reaction Ru(Me-amd)2(CO)2* → Ru(CH3NC(CH3)NCH2)(Me-amd)(CO)2* + H* on Ru(0001) precovered with 5.0 H per nm², 1.59 nm² cell, Me-amd: N,N'-dimethylacetamidinate by RPBE//rev-vdW-DF2 (remark: the search may have missed a lower arrangement of the layer; the clean surface was searched harder than the layer) -> energy of the transition state less that on the clean surface, both relative to the gas 0.30 eV
bilayer of GaSe-type GaInS2 (S-Ga-In-S from the bottom) on HfSe2 sliding from AbC AbbA to AbC BccB stacking, sites lettered from the bottom, anions in capitals, strained to a common lattice by rev-vdW-DF2 (remark: not checked against measurements; sensitive to the choice of valence shells) -> interlayer binding energy (in AbC AbbA stacking) 17.86 meV/Å², sliding barrier (out of AbC AbbA stacking) 27.51 meV per unit cell, sliding barrier per area (out of AbC AbbA stacking) 2.278 meV/Å², sliding barrier (out of AbC BccB stacking) 6.45 meV per unit cell, peak interlayer shear stress (out of AbC AbbA stacking) 458 MPa
Zn_2/W<sub>2</sub>N(001), tetragonal β-Mo<sub>2</sub>N prototype, unterminated, lowest form found, unreacted with the surface by r2SCAN+rVV10 (remark: this method missed its lab check; the program warned about an electronic state; the slab's magnetism may be an artefact; the surface is metastable, as it has a lower form) -> binding energy per atom against isolated adatoms (positive if bound) -0.24 eV, energy to detach one atom as an isolated adatom -0.48 eV
TS of MoCl<sub>5</sub>(g) + Si(OH)(NH<sub>2</sub>)<sub>3</sub>(g) → Mo(OSi(NH<sub>2</sub>)<sub>3</sub>)Cl<sub>4</sub>(g) + HCl(g), doublet path; second reactant: a molecular model of a silanol on nitride; surface modeled: silicon nitride by ωB97X-D3(BJ) (remark: another of the model's groups binds in the highest saddle, which may lie too low) -> H-Cl Mayer bond order (forming bond) 0.71
the gas-phase reaction W(O)Me4 → W(O)Me3 + Me by a collision-limit estimate on CCSD(T)//PBE0-D3(BJ) (remark: not checked against measurements) -> log10 of an upper bound on the high-pressure rate constant in s⁻¹ (200 °C) -1.7, log10 of an upper bound on the high-pressure rate constant in s⁻¹ (300 °C) 1.9, log10 of an upper bound on the high-pressure rate constant in s⁻¹ (400 °C) 4.4
Au_i in amorphous La<sub>2</sub>O<sub>3</sub>, charge +3, mean over cells' lowest sites by r²SCAN (remark: this method missed its lab check; a learned potential made the glass) -> distance from Au to its nearest atom 1.99 Å
diamond-cubic Ge (space group Fd-3m, cubic), defect pair of a germanium vacancy and a fluorine interstitial, at the measured lattice, charge 0, spin 1/2, about Cs symmetry, nucleus: Ge with 4 Ge at 2.45 Å, 6.15 Å from the atom with the most spin by HSE (remark: sensitive to the k-mesh; the isotropic part lacks core polarization) -> principal ⁷³Ge hyperfine value (smallest in size) -8.28 MHz, principal ⁷³Ge hyperfine value (middle in size) -8.52 MHz, principal ⁷³Ge hyperfine value (largest in size) -12.2 MHz
oxygen vacancy (V_O) in amorphous tin zinc oxide with Sn:Zn = 1:1, mean over sites, Fermi level at the conduction band minimum, against ½O2 by HSE (remark: a learned potential made the glass; not checked against measurements) -> formation energy (charge +2) 3.14 eV
4H-SiC, defect pair of fluorine at the carbon position and scandium at the silicon position, 4H polytype, charge +1, spin 1/2, on the hexagonal site of C and the quasi-cubic site of Si, about Cs symmetry, nucleus: Si with 4 C at 1.87 to 1.90 Å, 2.92 Å from the atom with the most spin, mean of 2 alike by PBEsol on HSE06 geometries -> net spin on the atom (in its Voronoi cell) 0.019 electrons
F-adsorbed Si(111) (θ = 11.7 F/nm², clean starting surface: 2×2 with adatoms and rest atoms), reaction 1/2 F2(g) → F(surface), 1.53 nm² cell by RPBE//r2SCAN+rVV10 (remark: r2SCAN+rVV10 missed its lab check on metals; a rebuilt layer, which a real surface needn't reach) -> mean reaction energy (from zero up to this coverage) -4.20 eV, mean reaction energy (from 10.4 per nm² up to this coverage) -4.11 eV
tin-doped diamond (Fd-3m, 1.56% of C sites substituted, 2.8×10²¹ cm⁻³), periodic array of neutral dopants, at the undoped r2SCAN lattice, site symmetry -43m by r²SCAN (remark: not checked against measurements) -> mean nearest-neighbor distance of Sn 1.871 Å, displacement of Sn from the lattice site 0.00 Å, mean nearest-neighbor distance of the replaced atom in the undoped host 1.541 Å
V_O–H complex near the SiO<sub>2</sub>/polar GaN interface, 2.5 Å into the amorphous SiO2 from interface 1, the Ga face, (0001), of GaN against SiO2 by HSE (remark: one site in one model; the passivant doesn't stay bonded at the defect; not checked against measurements) -> binding energy (positive if bound) relative to a free H atom (charge +1 before and after) 4.03 eV, binding energy (positive if bound) relative to a free H atom (Fermi level at the CBM of GaN) 2.83 eV
ordered Mg<sub>0.5</sub>Zn<sub>0.5</sub>O (space group Pmc2<sub>1</sub>, orthorhombic), boron at the oxygen position, an ordered alloy, on the 2a site with 2 Mg + 2 Zn neighbours at a mean 1.98 Å by HSE (remark: an unsure finite-size correction; the host's gap may be too narrow) -> transition level above valence band (+5/+3) 1.50 eV, transition level below conduction band (+5/+3) 2.37 eV
HfO<sub>2</sub>(-111) (monoclinic phase, bare surface), ligand transfer O* + Htfac → O-H* + tfac* (tfac = trifluoroacetylacetonate), which hands tfac to a top Hf atom (originally bonded to 6 O), 1.31 nm² cell by r2SCAN+rVV10 -> zero-point correction to the adsorption energy before reaction 0.01 eV, zero-point correction to the reaction energy (from the separated reactants to the product) -0.01 eV
IrSi (space group Pnma, orthorhombic), calcium at the silicon position, rich limits set by the pure elements or spontaneous vacancies, ignoring other compounds by PBEsol on r2SCAN geometries (remark: not checked against measurements; may not be converged with the cell's size) -> solution energy (Ir-rich, Ca from bulk Ca) 1.40 eV, solution energy (Si-rich, Ca from bulk Ca) 2.85 eV
HfZrO4 (space group Pc), Mn on Hf's site, polar orthorhombic phase, Hf and Zr in alternate (001) planes, charge -2, spin 5/2, about C1 symmetry, nucleus: Hf with 7 O at 2.05 to 2.28 Å, 3.69 Å from the atom with the most spin by PBEsol on HSE06 geometries -> net spin on the atom (in its Voronoi cell) 0.009 electrons
aqueous oxidation of the Ge-Ge bond of Ge(OH)2-Ge on an edge of a ten-atom cage cut from germanium and capped with H, as on a (100) face (a cluster model of germanium) by HO2⁻, 3 further explicit waters, etchant at 1 mol/L, multistep oxidation by LC-ωPBE-D3(BJ)/SMD//B3LYP-D4 (remark: this method missed its lab check) -> Gibbs energy of the reactant complex relative to the separated reactants (25 °C) 4.8 kJ/mol, Gibbs energy of the first transition state relative to the separated reactants (Ge-O forms, 25 °C) 38.7 kJ/mol, Gibbs energy of the intermediate relative to the separated reactants (adduct, 25 °C) 20.0 kJ/mol, Gibbs energy of the second transition state relative to the separated reactants (Ge-O forms, Ge-Ge breaks, O-O breaks and H transfer, 25 °C) 94.0 kJ/mol, Gibbs energy of the product complex relative to the separated reactants (25 °C) -354.6 kJ/mol
Mo (space group Im-3m, cubic), (100) cleavage with Ge replacing Mo atoms at the fracture plane, 2.52 Ge per nm² or 1 per 4 primitive cells of the plane, neutral cell, cut between atomic planes 1.58 Å apart by PBEsol on rescaled r2SCAN geometries (remark: not checked against measurements; may be of another magnetic state) -> change in the rigid work of separation per Ge atom (from the pure crystal's) -2.09 eV, peak traction (in rigid separation, estimated at r2SCAN's peak opening) 39.1 GPa, relative change in the peak traction (from the pure crystal's, estimated at r2SCAN's peak opening) -7.3 %
the gas-phase protolysis NbHF4 + H2 → NbH2F3 + HF by CCSD(T)//ωB97X-D3(BJ) (remark: the same calculation in ωB97M-V missed its lab check on transition metals' reaction enthalpies) -> reaction enthalpy at 298 K 160.5 kJ/mol
monoclinic ZrO2 (space group P21/c), Hf on Zr's site next to interstitial O, charge +1, spin 1/2, about C1 symmetry, nucleus: O with 1 Hf at 2.05 Å, 2 Zr at 2.09 to 2.15 Å and 1 O at 2.32 Å, 2.32 Å from the atom with the most spin by r2SCAN on HSE06 geometries (remark: this charge is never the stable one; in a test radical the isotropic part was over 25% off the all-electron value) -> isotropic ¹⁷O hyperfine coupling a -24.5 MHz, axial ¹⁷O hyperfine coupling b (A∥ = a + 2b) -17.8 MHz
YCoGe<sub>2</sub> (space group Cmcm, orthorhombic), (110) top surface, current in that plane and perpendicular to [001], single crystal with fully diffuse surfaces by r2SCAN + a Boltzmann size-effect model (remark: not checked against measurements; its bulk resistivity comes from a calculation that missed its lab check) -> square-wire resistivity at 295 K (5 nm wide) 153 μΩ cm, square-wire resistivity at 295 K (10 nm wide) 102 μΩ cm, square-wire resistivity at 295 K (20 nm wide) 76.9 μΩ cm
ligand substitution [Al(H<sub>2</sub>O)<sub>6</sub>]³⁺ + C<sub>9</sub>H<sub>6</sub>NO⁻ → [Al(C<sub>9</sub>H<sub>6</sub>NO)(H<sub>2</sub>O)<sub>4</sub>]²⁺ + 2 H<sub>2</sub>O in water, ligand, in any protonation state: 8-hydroxyquinolinate by ωB97M-V/SMD//B3LYP-D4 with no outer waters (remark: this method missed its lab check; the method's mean absolute error on like measurements is 9.3 log units) -> log10 of the binding constant at 25 °C 24.4, standard Gibbs energy of reaction at 25 °C -139.1 kJ/mol
bare Cu2O(111), reaction Si2Cl6 → SiCl3* + SiCl3* (dissociative adsorption; SiCl3 = trichlorosilyl), 1.24 nm² cell by r2SCAN+rVV10 (remark: other bonds change too) -> highest occupied level of the slab (after the step, with any gaseous product gone, relative to vacuum) -5.33 eV, lowest unoccupied level of the slab (after the step, with any gaseous product gone, relative to vacuum) -4.94 eV, change in the cell's outward dipole (after the step, with any gaseous product gone, from the surface before the step) -0.14 e Å
an adlayer of cod on Rh(100), 1.16 nm² cell, cod: 1,5-cyclooctadiene by RPBE//rev-vdW-DF2 (remark: not checked against measurements) -> mean adsorption energy per adsorbate (negative if bound) (0.9 per nm²) -0.30 eV, mean adsorption energy per adsorbate (negative if bound) (1.7 per nm²) -0.19 eV, mean adsorption energy per adsorbate (negative if bound) (3.4 per nm²) 0.20 eV